Calculated properties

According to PBEsol, F at the Σ5 (310)[001] symmetric tilt grain boundary of Rh (fcc) (1.09 solute atoms per nm²) (remark: the same calculation in r2SCAN missed its lab check) has an energy change on moving the solute from its most stable bulk Rh site to the most stable segregation site (negative if bound) of -1.56 eV.